MgIrPdSn [F-43m], (111) surface, Pd-terminated, with Sn beneath and, on the other side, Mg-terminated, with Ir beneath | r2SCAN | average surface energy 1.11 J/m² | mean surface stress (fxx + fyy)/2 (tension positive) 2.0 N/m
Sb4Se3S3 [P21/m], (001) surface, ending in Se over Sb and S and, on the other side, ending in Se over Sb and Se | r²SCAN+rVV10 | average surface energy 0.21 J/m² | mean surface stress (fxx + fyy)/2 (tension positive) 0.2 N/m
vasilite (Pd16S7), (110) surface, Pd-terminated, with 2 Pd beneath and, on the other side, Pd4S3-terminated, with Pd beneath | r2SCAN | average surface energy 1.13 J/m² | mean surface stress (fxx + fyy)/2 (tension positive) 0.8 N/m
Ti5Ga2C3 [R-3m], (0001) surface, ending in Ga over Ti and C and, on the other side, ending in Ti over C | r2SCAN | average surface energy 2.29 J/m² | mean surface stress (fxx + fyy)/2 (tension positive) 1.8 N/m